GGA-PBEsol predicts that YNiSn (P-62m) has a lowest optical phonon at the zone centre (negative if imaginary) of 99.41 cm⁻¹. vdW-DF3-opt1 predicts that Pd on the Cu site (6-fold site) in Cu5 Sc1 (P6/mmm, no. 191) (3.33% Pd) has a density of states within about 0.4 eV of the Fermi level of 0.565 states/eV per atom. optB88-vdW gives Ca1 In1 N1 (1 1 0) (P4/nmm, no. 129) (10.2 Å film) a work function of 3.71 eV. r²SCAN+D3(BJ) gives As on the Se site (site 3 of 5) in Hf2 Se10 Zr3 (P-1, no. 2) (1 in 20) a substitution energy of 2.23 eV. r²SCAN gives Cu2 Ir1 Mg3 (P-3m1, no. 164) a theoretical band gap of 0.00 eV. BEEF-vdW predicts that Ir on the Co site (10-fold site) in Co2 Ge1 Ni2 Si3 (Pm, no. 6) (1 in 8) has a density of states within about 0.4 eV of the Fermi level of 0.357 states/eV per atom. PBEsol+DMFT predicts that Cl6 Mg2 Mn1 (C2/m, no. 12) has a largest lasting moment of a d shell in the paramagnet of 4.867 μB and a largest instantaneous moment of a d shell of 4.880 μB. DFT-LDA predicts that a neutral missing Al atom (site 6 of 6) in Al6 B1 P7 (R3m, no. 160) (56-atom cell, from the pure elements) (remark: doubtful: it includes the strain energy of another functional's geometry) has a formation energy of 4.64 eV. r²SCAN predicts that the (11-20) surface of SrCaAu2Zn2 (P-3m1) (9.0 Å film) has a work function of 3.19 eV. r²SCAN gives Sn on the Cu site in Cu1 Pt7 (Fm-3m, no. 225) (25% Sn) a lattice constant a of 7.843 Å, a mean distance from the doped site to its 12 nearest neighbours of 2.814 Å and a change in volume per atom of 1.437 %. PET-OMat-S (machine-learned potential) predicts that Al2 Co1 Ta1 (P4/mmm, no. 123) (remark: without LO-TO splitting) has a highest zone-center phonon of 375 cm⁻¹. r²SCAN+rVV10 gives I on the Br site in Br1 H1 Pb1 Se1 (C2/m, no. 12) (1 in 6) a lattice constant a of 11.68 Å, a lattice constant b of 4.359 Å, a lattice constant c of 9.115 Å, a mean distance from the doped site to its 3 nearest neighbours of 3.113 Å and a change in volume per atom of 1.590 %. rev-vdW-DF2 predicts that a (001)-cut slab of Ir2 Ni1 (about 12 Å thick ({110} on the underlying cubic axes), with Rh for the outermost Ir) has a work function of 4.53 eV. optPBE-vdW predicts that InAlS3 (C2/m) has a formation energy of -0.90 eV per atom. HSE gives a (10-10)-cut slab of Ni3 V1 (about 8 Å thick) a theoretical band gap of 0.00 eV. GGA-PBEsol gives Al2 N1 P1 (0 1 0) (Cm, no. 8) (15.6 Å film) a surface energy of 1.05 J/m². GGA-PBEsol gives In on the Hg site in F6 Ge1 Hg1 (R-3, no. 148) (1 in 4) a theoretical widest gap near the Fermi level of 2.434 eV and a theoretical gap between filled and empty levels of 0.000 eV. r²SCAN+SOC gives Ca on the Pt site in Pt1 Te1 (R-3m, no. 166) (7.14% Ca) a density of states within about 0.4 eV of the Fermi level of 0.508 states/eV per atom. GGA-PBEsol predicts that Y2RuFe3 (P63/mmc) has a density of states within about 0.4 eV of the Fermi level of 1.076 states/eV per atom, a spin polarisation near the Fermi level of -18.18 % and a largest spin moment on one atom of 1.754 μB. DFT-LDA predicts that fluorite-type AuGa$_2$ (1 1 1) (14.0 Å film) has a density of states within about 0.2 eV of the Fermi level of 0.382 states/eV per atom. rMS-RPBEl predicts that Ba1 P1 Pd2 (I4$_1$/amd, no. 141) has a density of states within about 0.4 eV of the Fermi level of 0.373 states/eV per atom. r²SCAN gives Cu1 Sb1 Sn1 (11-20) (P3m1, no. 156) (6.1 Å film) a work function of 4.50 eV. r²SCAN+D3(BJ)-ATM predicts that the (010) surface of In5P4Sb (Cm) (8.5 Å film) has an ionization energy of 5.26 eV. SOGGA gives a neutral As-on-Sb antisite defect (site 4 of 4) in Al1 As2 In5 Sb4 (P1, no. 1) (36-atom cell) a theoretical gap between filled and empty levels of 0.000 eV. r²SCAN gives In on the Au site (14-fold site) in Au8 Ba1 Cu4 (C2/m, no. 12) (1 in 16) a density of states within about 0.4 eV of the Fermi level of 0.275 states/eV per atom. GGA-PBEsol gives As1 Ni1 Sc2 (0 1 0) (Amm2, no. 38) (3.7 Å film) a surface energy of 1.63 J/m². r²SCAN+D3(BJ) predicts that a sheet of V2MoSe6 (C2/m) (1 layer) has a theoretical band gap of 0.00 eV. r²SCAN predicts that Y2HfZrZn12 (P-6m2) has a density of states within about 0.4 eV of the Fermi level of 0.405 states/eV per atom and an energy of mixing from YZrZn6 and YHfZn6 in the P-6m2 structure of 0.008 meV/atom. r²SCAN gives Ge on the Si site in Ni1 P2 Si1 (P3m1, no. 156) (1 in 9) a density of states within about 0.4 eV of the Fermi level of 0.358 states/eV per atom. GGA-PBEsol predicts that Y substituting for Sc (site 3 of 3) in Sc5ZrRu6 (C2/m) (1 in 10) has a density of states within about 0.4 eV of the Fermi level of 0.797 states/eV per atom. DFT-LDA gives C on the B site in B2 Fe1 W2 (P4/mbm, no. 127) (1 in 12) (remark: doubtful: it includes the strain energy of another functional's geometry) a substitution energy of 1.90 eV. PET-OMat-S (machine-learned potential) predicts that Al on the Cd site in Cd1 Mg2 Te4 Zn1 (Amm2, no. 38) (1 in 4) has a substitution energy of 0.49 eV.